At the DFT (r2SCAN) level, a free-standing 0.98 nm diameter [111] nanowire of Ag (metallic silver) in Fm3̄m, No. 225 (31 atoms per repeat) shows a mean change in bond length after relaxation, relative to the as-cut structure of -1.5 % and a largest center-to-center distance between atoms across the nanowire of 8.5 Å.
According to DFT (r2SCAN), a free-standing 1.19 nm diameter [10-10] nanowire of WC in P-6m2 (54 atoms per repeat, as W27C27) (remark: magnetic here, unlike the bulk, perhaps spuriously) has a mean change in bond length after relaxation, relative to the as-cut structure of -2.1 % and a largest center-to-center distance between atoms across the nanowire of 11.3 Å.
At the DFT (r2SCAN) level, a free-standing 1.34 nm diameter [110] nanowire of Nb (columbium) in Im3̄m, No. 229 (36 atoms per repeat) (remark: magnetic here, unlike the bulk, perhaps spuriously) shows a mean change in bond length after relaxation, relative to the as-cut structure of -2.1 % and a largest center-to-center distance between atoms across the nanowire of 12.1 Å.
At the DFT (r2SCAN) level, a free-standing 1.2 nm diameter [110] nanowire of PtAl in P2₁3, No. 198 (54 atoms per repeat, as Al27Pt27) shows a mean change in bond length after relaxation, relative to the as-cut structure of -1.2 % and a largest center-to-center distance between atoms across the nanowire of 11.1 Å.
At the DFT (r2SCAN) level, a free-standing 0.8 nm diameter [100] nanowire of Mo₂N (dimolybdenum nitride) in I4₁/amd, No. 141 (18 atoms per repeat, as Mo12N6) (remark: partly reconstructed from the ideal cut) shows a mean change in bond length after relaxation, relative to the as-cut structure of 4.2 % and a largest center-to-center distance between atoms across the nanowire of 7.7 Å.
According to DFT (r2SCAN), a free-standing 0.95 nm diameter [100] nanowire of RuAl (ruthenium monoaluminide) in Pm3̄m, No. 221 (16 atoms per repeat, as Al8Ru8) (remark: magnetic here, unlike the bulk, perhaps spuriously) has a mean change in bond length after relaxation, relative to the as-cut structure of -1.3 % and a largest center-to-center distance between atoms across the nanowire of 8.7 Å.
According to DFT (r2SCAN), a free-standing 1.26 nm diameter [110] nanowire of WSi2 in I4/mmm (42 atoms per repeat, as W14Si28) (remark: magnetic here, unlike the bulk, perhaps spuriously) has a mean change in bond length after relaxation, relative to the as-cut structure of -0.7 % and a largest center-to-center distance between atoms across the nanowire of 12.3 Å.
At the DFT (r2SCAN) level, a free-standing 1.91 nm diameter [001] nanowire of CuAl2 in I4/mcm (96 atoms per repeat, as Al64Cu32) shows a mean change in bond length after relaxation, relative to the as-cut structure of -0.3 % and a largest center-to-center distance between atoms across the nanowire of 17.8 Å.
At the DFT (r2SCAN) level, a free-standing 0.63 nm diameter [001] nanowire of MoSi₂ (moly disilicide) in I4/mmm, No. 139 (18 atoms per repeat, as Mo6Si12) shows a mean change in bond length after relaxation, relative to the as-cut structure of -2.3 % and a largest center-to-center distance between atoms across the nanowire of 4.9 Å.
According to DFT (r2SCAN), a free-standing 1.73 nm diameter [100] nanowire of Al₃Sc (scandium trialuminide) in Pm3̄m, No. 221 (56 atoms per repeat, as Al42Sc14) has a mean change in bond length after relaxation, relative to the as-cut structure of -0.5 % and a largest center-to-center distance between atoms across the nanowire of 16.3 Å.
At the DFT (r2SCAN) level, a free-standing 0.87 nm diameter [0001] nanowire of TaN in P-6m2 (16 atoms per repeat, as Ta8N8) (remark: magnetic here, unlike the bulk, perhaps spuriously) shows a mean change in bond length after relaxation, relative to the as-cut structure of -2.6 % and a largest center-to-center distance between atoms across the nanowire of 8.0 Å.
According to DFT-PBEsol, a free-standing 1.01 nm diameter [100] nanowire of Pt in Fm-3m (21 atoms per repeat) has a mean change in bond length after relaxation, relative to the as-cut structure of -1.3 % and a largest center-to-center distance between atoms across the nanowire of 8.4 Å.